DFT results

formula, symmetry, system, method, result
Ni4Cu3, I4/mmm, -, DFT-r2SCAN, rigidity modulus 82 GPa; Young modulus 215 GPa
Sn3PdEr3, "C2/m, #12", -, DFT-r2SCAN, ρ_calc 9.33 g/cc; decomposition energy ΔEd (compound minus competing phases) 17 meV/atom; D(EF) 0.42 per eV per atom
SnGa5La3O14, "P321, #150", -, r2SCAN+rVV10, B0 142 GPa
Zn2CoTeO6, C2/c, -, r2SCAN+U, ρ_calc 6.08 g/cc; decomposition energy ΔEd (compound minus competing phases) 15 meV/atom
CaLaCu4, Immm, (011) surface, the study of adsorption in HSE06 (starting from r2SCAN's structures), HSE06 adsorption energy of H -0.721 eV
Ni5Co5Fe2, "C2/m, #12", -, DFT-r2SCAN, rigidity modulus 85 GPa; Young modulus 226 GPa
Mn2MoP12, "C2/c, #15", -, DFT-r2SCAN, magnetization M 0.00 μB per atom
Zn31SnO16S16, C2, -, r2SCANh, magnetization M 0.00 μB per atom